Calculated properties

ordered Si0.125Ge0.875 (R3, #146) by LAK => density of states within about 0.4 eV of the Fermi level 0.054 states/eV per atom
intermetallic V2FePd (P4/mmm, #123), (110) face, 7.6 Å thick by GGA-PBEsol (remark: doubtful: it includes the strain energy of another functional's geometry) => surface energy 2.6 J/m²
ordered W0.5Mo0.5Se0.5Te1.5 (P3m1, #156), neutral O_i defect, periodic cell with 24 atoms by r²SCAN+rVV10 => calculated widest gap near the Fermi level 0.317 eV, calculated gap between filled and empty levels 0.317 eV
Sc3InGa2N6 (scandium indium gallium nitride) (Cm, #8), Hg_In defect, site fraction 1/4 by LDA => calculated widest gap near the Fermi level 1.215 eV, calculated gap between filled and empty levels 0.000 eV
ordered Ga0.5Al0.5 (C2/m, #12), (100) face, 14.2 Å thick by r²SCAN => calculated band gap 0.0 eV
Na2ClBr (R-3m), (11-20) surface, 11.9 Å film by PET-OMat-S+D3(BJ) (machine-learned potential) => surface energy 0.4 J/m²
Al4AsP3 (P-43m), neutral As-on-P antisite, 32-atom cell by HSE06@PBE => calculated gap between filled and empty levels 1.958 eV
Hf4Co7Ge6 (Im-3m), neutral Co vacancy (4-fold site), 34-atom cell, from the pure elements by GGA-PBEsol => formation energy 1.9 eV
tetragonal AuCsCl3 perovskite (I4/mmm, #139), neutral Cu_i defect, 30-atom supercell, referenced to the pure elements by PET-OMat-S+D3(BJ) (machine-learned potential) => formation energy 0.7 eV
VTaNbC3 (vanadium tantalum niobium carbide) (P3m1, #156), Hf_Nb defect, site fraction 1/4 by GGA-PBEsol (remark: doubtful: the cells may differ in a second way, such as a distortion that only some of them made, so their differences needn't come from the stated change) => density of states within about 0.4 eV of the Fermi level 0.364 states/eV per atom
intermetallic MnPd4Zn (P21/m, #11), (010) face, 4.1 Å thick by r²SCAN (remark: not the ground state; doubtful: it includes the strain energy of another functional's geometry) => surface energy 1.6 J/m²
GaCsS2-mC16, (001) face, 5.5 Å thick by GGA-PBE => mean distance to the nearest neighbour 2.557 Å, distance between the film's outermost nuclei 3.660 Å, shortest distance between two atoms 2.138 Å
Al3As2PO12 (C2, #5) by GGA-PBE => formation energy -2.2 eV per atom
ordered Mg0.4Cd0.2Hg0.4S (I-4m2, #119), (100) face, 8.2 Å thick by PBE+D3 (remark: doubtful: the cells may differ in a second way, such as a distortion that only some of them made, so their differences needn't come from the stated change) => surface energy 0.6 J/m²
ordered Zr0.2Ti0.8N (I4/mmm, #139) by PET-MAD-S 1.6 (machine-learned potential) => elastic constant C44 113.4 GPa
Ca4PAsI2 (C2/m, #12), (010) face, 10.9 Å thick by GGA-PBE => electron affinity 2.6 eV
Sc2Ge2S5 (P-3m1, #164), two-dimensional crystal, number of layers: 1 by GGA-PBE => electron affinity 5.0 eV
Cs4H4Se3SO16 (P1) by SevenNet-0 (machine-learned potential) => shear modulus (Hill average) 5.15 GPa, Young's modulus (Hill average) 13.41 GPa, highest zone-centre vibration of the computed cell 2698 cm⁻¹, energy of mixing from CsHSO4 and CsHSeO4 in the P21/c structure 1.396 meV/atom, Poisson's ratio (Hill average) 0.302, longitudinal speed of sound in a polycrystal 2.335 km/s
TiSnS4 (titanium tin sulfide) (C2/m, #12), two-dimensional crystal, layer count 2 by r²SCAN+rVV10 => electron affinity 6.4 eV
intermetallic Au2InGa2 (P63/mmc, #194), neutral V_In defect, periodic cell with 30 atoms by GGA-PBEsol => density of states within about 0.4 eV of the Fermi level 0.357 states/eV per atom
bcc tungsten, (111) face, 3.6 Å thick by GGA-PBE => work function 4.2 eV [expt.: work function = 4.6 eV ((111) face, clean substrate before CO adsorption)]
alpha-quartz beryllium fluoride (P3121, #152), (0001) face, 5.3 Å thick by r²SCAN => electron affinity 1.8 eV
ordered Ga0.8Al0.2As (Cm, #8) by PET-OMat-S (machine-learned potential) (remark: without LO-TO splitting) => highest zone-center phonon frequency 348 cm⁻¹
PdPtAs4 (palladium platinum arsenide) (P-1, #2) by GGA-PBEsol => volume 19 Å³ per atom